compound	system	theory	quadrupole coupling eQVzz/h of ²⁷Al [MHz]	field-gradient asymmetry η	net spin on the atom (in its Voronoi cell) [electrons]	net s spin on the atom (in its PAW sphere) [electrons]	net p spin on the atom (in its PAW sphere) [electrons]	net d spin on the atom (in its PAW sphere) [electrons]
θ-Al2O3	N_{O}-Mg_{Al} pair, charge +1, spin 1/2, on the O site with 3 Al at a mean 1.83 Å and the Al site with 6 O at a mean 1.93 Å, about C1 symmetry, nucleus: Al with 5 O at 1.87 to 1.93 Å and 1 N at 2.10 Å, 2.1 Å from the atom with the most spin	DFT-HSE06	3.53	0.61	-0.001	-0.001	-0.002	0.001